{"compound": "gas-phase reaction GaH2(NEt2) → GaH + HNEt2", "method": "r²SCAN-D4//PBE0-D3(BJ)", "remark": "not checked against measurements", "activation enthalpy at 298 K (one step) [kJ/mol]": 223.0}